Simulation summary

| formula | space group | case | theory | remark | result |
|---|---|---|---|---|---|
| YTaN2 | Pnma | Bi substituting for Y, 1 in 8 | HSE06 | - | D(E) averaged from about 0.4 eV below to about 0.4 eV above EF 0.114 states/eV per atom |
| triclinic Y6P3TeSe2 | P-1, triclinic | - | HISS | - | D(E) averaged from about 0.4 eV below to about 0.4 eV above EF 0.272 states/eV per atom |
| Sc4Ir3Ag | P4/mmm | neutral Ir vacancy (8-fold site), 32-atom cell | LDA | - | D(E) averaged from about 0.4 eV below to about 0.4 eV above EF 0.625 states/eV per atom |
| Y6Ge2SbSe3 | P-1 | neutral Ge vacancy, 36-atom cell | rMS-RPBEl | - | D(E) averaged from about 0.4 eV below to about 0.4 eV above EF 0.293 states/eV per atom |
| monoclinic MnAl5 | P2_1/m, monoclinic | - | MS-PBEl | - | D(E) averaged from about 0.4 eV below to about 0.4 eV above EF 0.482 states/eV per atom |
| La2PoTe | P4/mmm | - | TM | - | D(E) averaged from about 0.4 eV below to about 0.4 eV above EF 0.655 states/eV per atom; enthalpy of mixing ΔH_mix from the Fm-3m end members LaPo and LaTe 7.576 meV per atom |
| Y8Ge3SbTe4 | R-3m | - | LDA | - | D(E) averaged from about 0.4 eV below to about 0.4 eV above EF 0.229 states/eV per atom |
| tetragonal VCuAl | I4mm, tetragonal | - | OFR2 | - | D(E) averaged from about 0.4 eV below to about 0.4 eV above EF 0.544 states/eV per atom |
| monoclinic Ti6PtNiSi8 | Pm, monoclinic | - | SCAN+rVV10 | - | D(E) averaged from about 0.4 eV below to about 0.4 eV above EF 0.546 states/eV per atom |
| tetragonal TaPt12Al3 | P4/mmm, tetragonal | neutral Al vacancy (site 2 of 2), 32-site supercell | TM | - | D(E) averaged from about 0.4 eV below to about 0.4 eV above EF 0.559 states/eV per atom |
| monoclinic LaPd4Zn8 | C2/m, monoclinic | - | HSE06 | - | D(E) averaged from about 0.4 eV below to about 0.4 eV above EF 0.391 states/eV per atom |
| monoclinic MgPt5Ag2 | C2/m, monoclinic | neutral interstitial O, 32-site supercell | PBEsol | - | D(E) averaged from about 0.4 eV below to about 0.4 eV above EF 0.640 states/eV per atom |
| monoclinic Ti3Ta2Nb2Ru7 | Pm, monoclinic | - | r2SCAN+SOC | - | D(E) averaged from about 0.4 eV below to about 0.4 eV above EF 0.511 states/eV per atom |
| hexagonal Ba2Zn2SiSn | P-6m2, hexagonal | - | HISS | - | D(E) averaged from about 0.4 eV below to about 0.4 eV above EF 0.231 states/eV per atom |
| hexagonal Zr3Co2Ga4 | P-6, hexagonal | neutral Ga on the Co site (next to 3 Ga and 6 Zr), 27-site supercell | HSEsol | - | D(E) averaged from about 0.4 eV below to about 0.4 eV above EF 0.283 states/eV per atom |
| orthorhombic Ca4AuGa3 | Pmm2, orthorhombic | - | r²SCAN | - | D(E) averaged from about 0.4 eV below to about 0.4 eV above EF 0.624 states/eV per atom |
| orthorhombic Ni5AlSeS | Cmcm, orthorhombic | - | r2SCAN+rVV10 | - | D(E) averaged from about 0.4 eV below to about 0.4 eV above EF 0.512 states/eV per atom; enthalpy of mixing ΔH_mix from the I4/mmm end members Ni5AlSe2 and Ni5AlS2 -0.831 meV per atom |
| CaCu4In | F-43m | - | LDA | - | D(E) averaged from about 0.4 eV below to about 0.4 eV above EF 0.421 states/eV per atom |
| orthorhombic Au2Ag4In3Sn | Amm2, orthorhombic | - | vdW-DF3-opt2 | - | D(E) averaged from about 0.4 eV below to about 0.4 eV above EF 0.300 states/eV per atom |
| La2PdGe2 | C2/m | neutral H interstitial, 30-atom cell | WC | - | D(E) averaged from about 0.4 eV below to about 0.4 eV above EF 0.601 states/eV per atom |
| triclinic TiSnSe4 | P-1, triclinic | Hf on the Sn site, 1/4 substitution | HSE06+D3(BJ) | doubtful: the cells may differ in a second way, such as a distortion that only some of them made, so their differences needn't come from the stated change | D(E) averaged from about 0.4 eV below to about 0.4 eV above EF 0.136 states/eV per atom |
| Ta3Co6AsP5 | P31m | middle pair | r²SCAN | - | D(E) averaged from about 0.4 eV below to about 0.4 eV above EF 0.559 states/eV per atom; pair binding energy (negative = bound) -0.030 eV |
| rhombohedral Zr8C4N3O | R-3m, rhombohedral | neutral Zr vacancy (next to 3 C and 3 N), 32-site supercell | AM05 | - | D(E) averaged from about 0.4 eV below to about 0.4 eV above EF 0.239 states/eV per atom |
| tetragonal VNi2Al | P4/mmm, tetragonal | neutral vanadium on the Ni site, 32-site supercell | r²SCAN | - | D(E) averaged from about 0.4 eV below to about 0.4 eV above EF 0.839 states/eV per atom |
| tetragonal Zr8Ga2BC | P422, tetragonal | - | LAK | - | D(E) averaged from about 0.4 eV below to about 0.4 eV above EF 0.904 states/eV per atom |
| tetragonal Mg2Au9Zn | P4/mmm, tetragonal | neutral Au vacancy (site 1 of 4), 24-site supercell | r2SCAN+SOC | - | D(E) averaged from about 0.4 eV below to about 0.4 eV above EF 0.275 states/eV per atom |
| tetragonal Pd9CuSn2 | P4/mmm, tetragonal | As on the Sn site, 1/4 substitution | r2SCAN+SOC | - | D(E) averaged from about 0.4 eV below to about 0.4 eV above EF 0.752 states/eV per atom |
| tetragonal CrPd5Te | P4/mmm, tetragonal | S on the Te site, 1/4 substitution | r2SCAN+rVV10 | not the ground state | D(E) averaged from about 0.4 eV below to about 0.4 eV above EF 0.782 states/eV per atom; spin polarization near the Fermi level 61.29 %; net magnetic moment of the simulation cell (spin only) 15.64 Bohr magnetons; maximum local spin moment 3.659 Bohr magnetons |
| cubic BaCaZnIn | F-43m, cubic | neutral Zn vacancy, 32-site supercell | SOGGA | - | D(E) averaged from about 0.4 eV below to about 0.4 eV above EF 0.771 states/eV per atom |
| monoclinic CoRuP2 | P2_1/m, monoclinic | neutral P on the Co site, 32-site supercell | vdW-DF-cx | - | D(E) averaged from about 0.4 eV below to about 0.4 eV above EF 0.439 states/eV per atom |
| tetragonal Ca4CuGa | I422, tetragonal | - | HSEsol | - | D(E) averaged from about 0.4 eV below to about 0.4 eV above EF 0.695 states/eV per atom |
| tetragonal Sr4CaZn | P4/mmm, tetragonal | - | PBEsol | - | D(E) averaged from about 0.4 eV below to about 0.4 eV above EF 1.137 states/eV per atom; VRH shear modulus G 9.57 GPa; Young's modulus (Voigt–Reuss–Hill average) 24.04 GPa; single-crystal elastic constant C11 34.14 GPa; single-crystal elastic constant C12 3.70 GPa; single-crystal elastic constant C13 12.74 GPa |